Crystal; Symmetry; Case; Functional; Remark; Result
HfSiO4; I41/amd; Cu on Hf's site, charge -2, spin 1/2, about C2v symmetry, nucleus: Si with 4 O at 1.61 to 1.64 Å, 3.58 Å from the atom with the most spin, mean of 2 alike; r2SCAN on HSE06 geometries; -; net spin within the atom's Voronoi cell 0.002 electrons
PdSi; No. 62; MnP-type phase, lattice parameters b < a < c, shear deformation in the (010)[100] system with relaxation of the other stresses; PBEsol; the same calculation in r2SCAN missed its lab check; ideal shear strength (first maximum of the true stress) 9.95 GPa
antipolar orthorhombic (Pbca) ZrO2 with Nd on 6.25% of the cation sites and compensating vacancies on 1.56% of the O sites; -; clamped to the polar phase's (001) plane at +2% biaxial strain, in its own lowest orientation, one quasi-random Zr30Nd2O63 cell; LDA; not checked against measurements; "shortest cell edge in the pseudocubic setting 4.932 angstrom; intermediate pseudo-cubic cell parameter 5.140 angstrom; long-axis lattice parameter of the pseudocubic cell 5.339 angstrom"
ZrCp(NMe2)3 adsorbed on Ge(100)-(2×1), with one OH and one H on each dimer, and every OH on the same side of the row; -; coverage 0.78 per nm², intact; r2SCAN+rVV10; at best metastable, as a reacted form is lower in r2SCAN+rVV10; "net atoms-in-molecules (Bader) charge on the adsorbate 0.21 e; shift in the local vacuum level above the surface upon adsorption -0.50 eV"
quartz (SiO2); No. 154; substitutional magnesium impurity at the silicon site paired with sodium in an interstitial position, charge 0, spin 1/2, about C1 symmetry, nucleus: Na with 6 O at 2.19 to 2.46 Å, part of the defect, 2.46 Å from the atom with the most spin; HSE06; -; "e²qQ/h for ²³Na -5.76 MHz; nuclear quadrupole coupling asymmetry η 0.40; net spin within the atom's Voronoi cell -0.003 electrons"
aqueous conversion of [TaO(H2SiO4)(OH)3(H2O)]²⁻ (distorted octahedral, singlet, ligand bound by 1 O, protonated at O ×2) to [TaO(H2SiO4)(OH)3]²⁻ (octahedral, singlet, ligand bound by 2 O, protonated at O ×2); -; "balanced by liquid water; ligand, in any protonation state: silicate"; LC-ωPBE-D3(BJ)/SMD//B3LYP-D4 with no outer waters; not checked against measurements; standard Gibbs energy change at 25 °C -0.8 kJ/mol
MoCl5 on mono-F-terminated Si(100)-(2×1), both dimer atoms carrying one F each; -; associative (non-dissociative) adsorption at 0.85 nm⁻²; HSE06-D3//r2SCAN+rVV10; "not checked against measurements; at best metastable, as a reacted form is lower in r2SCAN+rVV10"; binding energy to the surface (negative if bound) -0.75 eV
Si0.5Ge0.5(100)-(2×1) with its dimer atoms each bearing one F; -; etch step (*Ge)2(*SiF)GeF + F2(g) → (*Ge)(*SiF)GeF2 + *GeF (F2 breaking the Ge-Ge back bond), 1.22 nm² supercell; HSE06-D3(BJ)//r2SCAN+rVV10; "not checked against measurements; one random arrangement of the alloy"; ΔE_ads before reaction (negative if bound) -0.04 eV
2H-phase WSe2 (P63/mmc) with 4.17% Sn-for-W substitution (dopant concentration 6.7×10²⁰ cm⁻³); -; bulk layered crystal, ordered array of neutral dopants, lattice fixed at undoped r2SCAN+rVV10, site symmetry -6m2, no SOC; r2SCAN on r2SCAN+rVV10 geometries; "not checked against measurements; another form is close in energy, and other methods may prefer it"; "change in VBM energy due to doping, with the host atom cores as reference -0.077 eV; remaining spectral weight at the top of the valence band 52 %; Sn character at the top of the valence band 6.1 %; VBM exchange splitting ΔE_ex (minority − majority) 0.127 eV; doping-induced conduction band edge shift (aligned at the host cores) 0.023 eV; conduction-band-edge spectral weight after doping 86 %"
SiC; F-43m; interstitial Si at the C core of the Lomer edge dislocation, Burgers vector 1/2⟨110⟩, line along ⟨110⟩, glide plane (001), core structure: 5/7 ring, one defect per 12.3 Å of line; r2SCAN; "this method missed its lab check in Si; may be much too strong, as the cell's other dislocations add to the shear; an electronic state is unsure; the crystal between the cell's cores is strongly sheared"; "dislocation binding energy with the Fermi level at the middle of the band gap, positive if attractive, defect charge +3 in the bulk and 0 at the dislocation core 4.02 eV; binding energy to the dislocation in charge state +2 (positive = attractive) 3.85 eV; binding energy to the dislocation in charge state +1 (positive = attractive) 4.51 eV; binding energy to the dislocation in charge state 0 (positive = attractive) 5.56 eV"
MFM capacitor at V = 0 (film: Pca21 ZrO2 (001), both electrodes: TiN (111) with Ti termination); -; 8 cation planes thick, rock-salt TiN strained to fit the film, abrupt single-domain model, polarization counted from cubic fluorite, with 1/2 O removed and 1/2 N added for each outermost cation at its top interface, polarized toward the top interface, at the interface that the polarization points toward; r2SCAN+rVV10; "not checked against measurements; the film reconstructed here"; maximum height of the film's O atoms above its outermost cation plane 1.56 angstrom
diamond (C); -; substitutional sodium dopant, charge 0, spin 3/2, about Td symmetry, nucleus: C with 4 C at 1.52 to 1.54 Å, 3.67 Å from the atom with the most spin, mean of 12 alike; PBEsol on HSE06 geometries; -; "¹³C Fermi contact term a 2.48 MHz; ¹³C anisotropic hyperfine parameter b (A∥ = a + 2b) 0.52 MHz; net spin within the atom's Voronoi cell 0.010 electrons"
HfZrO4; Pc; interstitial N, net spin 1 μB at charge +2 and 0 μB at charge +1, in a metastable form at charge +1; DD-r2SCAN; such values missed their lab check; "photon energy of vertical emission on electron capture at charge +2, if radiative 2.57 eV; vertical photoionization energy for electron emission from charge state +1 5.95 eV"
amorphous oxide with a metal composition of In:Ga:Zn = 4:2:3; -; "In atom (with a share of the trapped electrons; neighbours O at 2.13, 2.17 and 2.25 Å; nearest metal In at 2.95 Å; 1.88 Å from the defect) at an O vacancy with one H 3.5 Å away (charge -1; as H on metal; the missing O was bonded to 3 In and 1 Zn; the metals nearest to the vacant site are In at 1.9 Å, In at 2.2 Å, In at 2.2 Å, In at 2.4 Å and Zn at 2.9 Å)"; r2SCAN; "not checked against measurements; a learned potential made the glass; it may ionize in a larger cell; metals trap two of the electrons, and in HSE06 such forms are almost never as stable as charge +1; without the cell's charged background, about 0.2 eV higher per unit of positive charge; with the core hole its sign may differ"; "In 1s binding energy shift in the initial-state approximation, relative to the In mean in the pristine film 0.18 eV; ΔE_B(In 1s, initial state) with respect to the same site in the defect-free cell -0.01 eV"
HBr(ads) → Br(ads) + H(ads) on Mo(321) with 7.2 Br atoms per nm² preadsorbed; -; supercell area of 1.11 nm²; harmonic transition-state theory on r2SCAN+rVV10//rev-vdW-DF2; "the same calculation in rev-vdW-DF2 missed its lab check on clean surfaces' barriers; the saddle is mainly another motion than the bond's breaking"; "decadic logarithm of the forward rate coefficient in s⁻¹ at 200 °C 11.7; decadic logarithm of the forward rate coefficient in s⁻¹ at 300 °C 11.9; decadic logarithm of the forward rate coefficient in s⁻¹ at 400 °C 12.1; log10 of the reverse rate constant in s⁻¹ at 300 °C, per site at unit coverages -6.7"
clean rutile SnO2(110); -; ordered monolayer of the carboxylic acid C5H10O2 (R-COOH → RCOO* + H*, R = butyl, H* on a surface anion), areal density 3.11 nm⁻², 2-molecule supercell; rev-vdW-DF2; "this kind of calculation missed its lab check; sensitive to the slab's thickness; such tilts were far too large"; average chain tilt angle with respect to the surface normal 75 deg